DFT results

* bixbyite In2O3 (space group Ia-3), Tc on In's site, charge +2, spin 1, on the In site with 6 O at a mean 2.19 Å, about C2 symmetry, nucleus: In with 6 O at 2.12 to 2.36 Å, 3.87 Å from the atom with the most spin, mean of 2 alike: HSE06 (remark: the isotropic part lacks core polarization) ¹¹⁵In isotropic hyperfine constant 10.1 MHz, ¹¹⁵In dipolar hyperfine coupling T (A∥ = A$_{iso}$ + 2T) 0.99 MHz
* zinc-blende InP (space group F-43m), In on P's site, charge +1, spin 3/2, about Td symmetry, nucleus: In with 3 P at 2.54 Å and 1 In at 2.84 Å, 2.84 Å from the atom with the most spin, mean of 4 alike: PBEsol on HSE06 geometries (remark: the isotropic part lacks core polarization) ¹¹⁵In isotropic hyperfine constant 120 MHz, ¹¹⁵In dipolar hyperfine coupling T (A∥ = A$_{iso}$ + 2T) 29.8 MHz